DFT results

amorphous InGaZnO_x (In/Ga/Zn molar ratio 4/1/1), O atom (neighbours Ga at 1.82 Å (which has 4 O), In at 2.10 Å (4 O), In at 2.14 Å (5 O); 2.39 Å from the defect) at an O vacancy (charge 0; the missing O was bonded to 2 In and 1 Ga; nearest metals Ga at 1.6 Å, In at 1.8 Å, In at 2.5 Å, In at 3.3 Å and In at 3.5 Å), smeared by 1 eV, energy axis anchored to the peak position measured for ZnO / LAK with a full core hole on r²SCAN geometries (remark: such values missed their lab check; a learned potential made the glass) / O K-edge absorption threshold (taken at a cross-section of 0.25 Mb): 531.61 eV / center of mass of the O K-edge XAS spectrum between 528 and 548 eV: 538.44 eV / 1st peak energy in O K-XANES (of 3 peaks): 534.3 eV / E_peak (O K-edge XAS, 2nd of 3 peaks): 537.4 eV / photon energy at the 3rd of 3 O K-edge absorption maxima: 545.5 eV
homogeneous gas-phase protolytic reaction between Sc(OH)₂Cl and H₂O producing Sc(OH)₃ and HCl / ωB97X-D3(BJ) / R_Sc–Cl (reacting bond in reactant 1): 2.33 Å / Mayer bond order of the first reactant's reacting scandium–chlorine bond: 0.95 / q(Sc) (Hirshfeld, reactant 1): 0.81 e / length of the reacting H–O bond in the second reactant: 0.96 Å / MBO of the reacting H–O bond in reactant 2: 1.00